Calculated properties

When the S_O-O_i associate in low quartz (SiO2) is calculated with PBE0 (remark: S_O–O_i(+2) has rearranged away from the named sites; the host may rearrange around S_O–O_i(+2)), the binding energy (positive if they attract) (S_O(+1) + O_i(+1) → S_O–O_i(+2)) is 3.33 eV.

We ran PBE0 on the V_Ge-V_O associate in quartz-type GeO2 (remark: the host may rearrange around v_Ge–v_O(-4); v_Ge–v_O(-4) may not be converged; v_Ge–v_O can rearrange into a lower defect; v_Ge(-4) may not be converged; v_Ge can rearrange into a lower defect) and found that its binding energy (positive if they attract) (v_Ge(-4) + v_O(0) → v_Ge–v_O(-4)) is 1.48 eV.

When the Sn_Hf-Ta_Hf associate in monoclinic HfO2 is calculated with HSE06 (remark: some electrons of Sn_Hf–Ta_Hf(-2) may be the host's own), the binding energy (positive if they attract) (Sn_Hf(-2) + Ta_Hf(0) → Sn_Hf–Ta_Hf(-2)) is 0.17 eV.

When the S_O-Sn_Zn associate in ZnO is calculated with HSE06 (remark: the host may rearrange around S_O(+2)), the binding energy (positive if they attract) (Fermi level at the valence band's top) is -0.11 eV.